Task: estimate the DFT (r2SCAN) result for cubic Re3Ge (Pm-3n).
Answer: softest optical mode frequency at q = 0 (negative if unstable) -68.23 cm⁻¹

Q: What does DFT (PBEsol) give for full-Heusler ZrCo2Ga (Fm-3m) (+1% biaxial strain in the (001) plane)?
A: The density of states within about 0.2 eV of the Fermi energy is 0.488 states/eV per atom, the mean carrier speed at the Fermi energy is 2.923 10⁵ m/s, the DOS spin polarization near E_F is 61.00 %, the maximum site-projected spin moment is 0.563 μ_B, the MCA energy (positive for easy-axis anisotropy) is 0.000 meV atom⁻¹ and the K_u is 0.003 MJ/m³.

Q: What does PET-OMat-S (machine-learned potential) give for hexagonal CaAgBi (P-6m2)?
A: The bulk modulus B is 38 GPa.

Task: estimate the rev-vdW-DF2 result for Hf2SnSe6 (R-3).
Answer: density of states within about 0.2 eV of the Fermi energy 0.181 states/eV per atom

Task: estimate the DFT (r2SCAN) result for trigonal Ge4Si7C (P3m1) (+1.5% biaxial strain in the (0001) plane, other dimensions held).
Answer: E_strain 6.065 meV atom⁻¹ and mean in-plane stress (negative in compression) 3.245 GPa

Q: What does PET-OMat-S (machine-learned potential) give for tetragonal CaTiO3 (I4/mcm) (-2.25% uniaxial strain along [001], other dimensions held)?
A: The E_strain is 7.050 meV atom⁻¹ and the uniaxial normal stress (compression negative) is -9.016 GPa.

Q: What does PET-OMat-S (machine-learned potential) give for tetragonal MnPt4Ni4 (I4/mmm) (remark: without LO-TO splitting)?
A: The highest optical phonon frequency at Γ is 239 cm⁻¹.

Task: estimate the DFT (PBEsol) result for CoCu11 (C2/m) (+1.5% biaxial strain in the (010) plane).
Answer: density of states within about 0.4 eV of the Fermi energy 0.530 states/eV per atom, DOS spin polarization near E_F -36.58 %, maximum site-projected spin moment 1.266 μ_B and mean in-plane stress (negative in compression) 4.079 GPa